First-principles data

- c-BN, Cu replacing B, charge +1, spin 3/2, about Td symmetry, nucleus: B with 4 N at 1.54 to 1.57 Å, 2.61 Å from the atom with the most spin, mean of 12 alike: PBEsol on HSE06 geometries (remark: the sign means little, as η is near 1) nuclear quadrupole coupling constant of ¹¹B -0.22 MHz
- MgO (Fm-3m), B on Mg's site next to Li on Mg's site, charge +1, spin 1/2, about Cs symmetry, nucleus: B with 3 O at 1.39 to 1.42 Å, 2 Mg at 2.41 Å and 1 Li at 2.44 Å, part of the defect, 2.79 Å from the atom with the most spin: hybrid DFT (HSE06) (remark: HSE06, which gave the structure, may spread the hole too far) nuclear quadrupole coupling constant of ¹¹B 3.48 MHz, asymmetry parameter of the electric-field-gradient (EFG) tensor 0.14, Voronoi spin population of the atom -0.002 electrons, p-orbital spin population in the atom's PAW sphere -0.001 electrons